First-principles data

At the r2SCAN+rVV10 level, the ligand transfer F* + TiCl4 → Cl* + TiFCl3, which hands Cl to a top La atom (originally bonded to 9 F; already with 2 Cl in place of as many F) on LaF3 (0001) surface (1.33 nm² supercell) (remark: other bonds change too) shows a zero-point vibrational energy correction to the barrier from the adsorbed state of 0.00 eV, a ZPE correction to E_TS (referenced to separated reactants) of 0.02 eV and a reaction ZPE change, ΔZPE_rxn (separated products minus separated reactants) of 0.01 eV.
According to LAK on r2SCAN geometries, a Ga atom (bonded to 4 O; to 5 O without the defect; 2.29 Å from the defect) at an O vacancy holding one H (charge +1; as H on metal; the missing O was bonded to 3 Ga; nearest metals Ga at 1.7 Å, Ga at 1.9 Å, Ga at 2.3 Å, Ga at 3.0 Å and Ga at 3.7 Å) in a-Ga2O3 (remark: such values missed their lab check; a learned potential made the glass) has a C_Q(⁷¹Ga) of 11.6 MHz.
According to r2SCAN on HSE06 geometries, Re replacing Si (Re_Si) in β-Si3N4 (P63/m) (charge 0, spin 1/2, about Cs symmetry, nucleus: Si with 4 N at 1.71 to 1.75 Å, 2.98 Å from the atom with the most spin, mean of 2 alike) has a N↑ − N↓ in the atom's Voronoi cell of 0.003 electrons.
According to r2SCAN ΔSCF, an O atom (neighbours Ga at 1.81 Å (which has 5 O), Zn at 1.93 Å (4 O), In at 2.15 Å (5 O); 2.72 Å from the defect) at an O vacancy holding two H (charge 0; as two H on metals; the missing O was bonded to 2 In, 1 Ga and 1 Zn; nearest metals Zn at 2.1 Å, In at 2.2 Å, Ga at 2.3 Å, In at 2.4 Å and In at 3.3 Å) in amorphous In-Ga-Zn oxide (In:Ga:Zn = 1:2:1) (remark: not checked against measurements; a learned potential made the glass) has an O 1s core-level shift (CLS) from the mean O binding energy in the pristine film of -0.59 eV.
According to DFT-HSE06, a pair made of La replacing Zr and F replacing O (La_Zr–F_O) in m-ZrO2 (defect charge +1, S = 1/2, O position (3 × Zr, d_avg = 2.09 Å), ~C1 point symmetry) (remark: a lower, rearranged state exists) has a total fluorine spin population of 0.00 electrons, a total lanthanum spin population of 0.02 electrons, a total oxygen spin population of 1.01 electrons and a total zirconium spin population of -0.03 electrons.
At the binary-encounter-Bethe (BEB) theory on G0W0 levels//ωB97X-D3(BJ) level, gaseous RuF (name: ruthenium monofluoride) (remark: not checked against measurements) shows a peak electron-impact TICS of 8.51 Å² and an electron energy at the ionization cross section maximum of 82 eV.
According to r2SCAN+rVV10, the etch step CHF3(g) → CF2 (near the surface, with no covalent bond to it) + F (on 1 Al) + H (on 1 N) (CHF3 breaking its C-F bond) on bare AlN(10-10) (0.93 nm² cell) (remark: other bonds change too) has a ZPE(TS) − ZPE(adsorbed reactant) of -0.16 eV and a zero-point vibrational energy (ZPVE) contribution to the transition state energy relative to isolated reactants of -0.14 eV.
According to PBEsol (partly with r2SCAN force constants) + T-matrix, Be replacing Ga (Be_Ga) in wurtzite GaN (charge state -1) (remark: not checked against measurements; the defect's scattering is probably a little low; a charged defect's resonance can depend on the cell's size) has a lowest resonant phonon-scattering frequency, sharp or broad, from the scattering phase shifts of 7.6 THz.